formula  method  interfacial distance [Å]
CuAu(101) in contact with Y2SiO5(−111) (X2 oxyorthosilicate type)  r2SCAN+rVV10  2.10
TiN(001) on SrHfO3(001) (orthorhombic perovskite structure)  r2SCAN+rVV10  2.07
Ag(001) on LaOCl(001) (matlockite structure)  r2SCAN+rVV10  2.78
Ru(0001) in contact with LiF(001) (rock salt type)  r2SCAN+rVV10  2.94
CuAu(101) on BP(110) (zinc blende structure)  r2SCAN+rVV10  1.94
Rh(111) in contact with CaF2(110) (fluorite type)  r2SCAN+rVV10  2.48
Ag(111) in contact with Pb-ended PbTiO3(100) (tetragonal perovskite type)  r2SCAN+rVV10  2.83
TiN(001) on Ti-ended PbTiO3(100) (tetragonal perovskite structure)  r2SCAN+rVV10  1.86